First-principles data

Compound, Space group, Case, Functional, Remark, Result
Mg3GeSi4N8, C2, "neutral Mg-on-Si antisite (site 2 of 3), 32-atom host supercell, chemical potentials taken from the elemental phases", MACE-MPA-0 (machine-learned potential), -, energy of formation 0.73 eV
(110)-oriented Ta5Mo3 surface, P4/mmm, 6.8 Å thick, EAM (force field), -, E_surf 2.09 J/m^2
In7GaAs5Sb3, Pm, "Ge substituting for As (site 4 of 5), 1 in 10", SCAN+rVV10, -, substitutional energy 1.02 eV
LaZnIn, P6_3mc, "Hg substituting for In, 1-in-8 replacement", r²SCAN, -, substitutional energy 0.43 eV
Zn2Ga3AlIn2, C2/m, -, MACE-MPA-0 (machine-learned potential), doubtful: the cell and its end members may not have kept one structure, enthalpy of mixing ΔH_mix from the Immm end members Zn2Ga3Al3 and Zn2Ga3In3 35.59 meV/atom
YCoSi, P4/nmm, "(100) surface, 3.9 Å film", HSE06, -, workfunction 3.10 eV
fergusonite LuNbO4, C2/c, "Dy substituting for Lu, 25% Dy", TASK, -, calculated largest spacing between adjacent energy levels near the Fermi level 2.519 eV; calculated HOMO-LUMO gap 1.020 eV
(311)-oriented Sr2Rh surface, Fm-3m, 10.9 Å thick, optB88-vdW, doubtful: it includes the strain energy of another functional's geometry, E_surf 0.86 J/m^2
LiCaGaF6, P312, -, PBEsol+D3(BJ), doubtful: it includes the strain energy of another functional's geometry, formation enthalpy -3.18 eV per atom
ZnPbS2, P4/mmm, -, SevenNet-l3i5 (machine-learned potential), -, cell volume per atom 22.3 Å3/atom
Sc2PdAg, Fm-3m, -, GGA-PBEsol, -, formation enthalpy -0.59 eV per atom
(110)-oriented HgTl surface, Pm-3m, 8.0 Å thick, HSE03+SOC, doubtful: it includes the strain energy of another functional's geometry, E_surf 0.24 J/m^2